## AuInPd2 (space group P4/mmm)
r²SCAN results
elastic constant C13: 131.1 GPa
elastic constant C33: 206.0 GPa
elastic constant C44: 75.73 GPa
ν (Hill average): 0.337
polycrystalline longitudinal elastic wave velocity vl: 4.200 km/s
transverse sound velocity vt of the polycrystalline aggregate: 2.082 km/s

## Cr2In (space group I4/mmm)
HSE06 results
elastic constant C13: 118.7 GPa
elastic constant C33: 245.3 GPa
elastic constant C44: 117.5 GPa
ν (Hill average): 0.240
polycrystalline longitudinal elastic wave velocity vl: 6.199 km/s
transverse sound velocity vt of the polycrystalline aggregate: 3.623 km/s